DFT results

| formula | symmetry | method | result |
|---|---|---|---|
| ordered Ba0.75Sr0.25ZnIn | Pm | r2SCAN | density 5.856 g/cc; mean nearest-neighbor separation 3.024 Å; lattice parameter along the a axis 8.302 Å; b lattice parameter 4.974 Å; c 8.384 Å; lattice angle β of the conventional cell 91.84 ° |
| Al4 S7 Sr1 | C2/c | HSE06 | density 2.377 g/cc; mean nearest-neighbor separation 2.290 Å; lattice parameter along the a axis 16.46 Å; b lattice parameter 10.91 Å; c 6.814 Å; lattice angle β of the conventional cell 106.5 ° |
| Ag1 Co2 Hf8 Mg1 | I4/mmm | r2SCAN | density 11.89 g/cc; mean nearest-neighbor separation 2.913 Å; lattice parameter along the a axis 4.482 Å; c 23.33 Å; avg. distance from Ag to its 12 NNs 3.119 Å; avg. distance from Mg to its 12 NNs 3.119 Å |
| W2NbAl | P42/mmc | r2SCAN | density 12.71 g/cc; mean nearest-neighbor separation 2.584 Å; lattice parameter along the a axis 5.060 Å; c 4.976 Å; mean Nb-site bond distance (CN = 2) 2.488 Å |
| Au4In3GaO8 | P-3m1 | r2SCAN | density 9.825 g/cc; mean nearest-neighbor separation 2.079 Å; lattice parameter along the a axis 3.236 Å; c 24.79 Å; mean Au-site bond distance (CN = 2) 2.059 Å |
| ordered Ba0.5Sr0.5ZnOS | P3m1 | r2SCAN | density 4.623 g/cc; mean nearest-neighbor separation 2.165 Å; lattice parameter along the a axis 3.981 Å; c 11.82 Å; average distance from the Zn site to its first coordination shell 1.887 Å |
| ordered SrS0.5Se0.5 | R-3m | PBEsol | density 4.226 g/cc; mean nearest-neighbor separation 3.024 Å; lattice parameter along the a axis 4.299 Å; c 21.09 Å; mean Sr-site bond distance (CN = 6) 3.041 Å |
| As1 B2 In4 N4 P1 | Cm | r2SCAN | density 6.111 g/cc; mean nearest-neighbor separation 1.857 Å; lattice parameter along the a axis 6.242 Å; b lattice parameter 9.711 Å; c 6.240 Å; lattice angle β of the conventional cell 112.5 ° |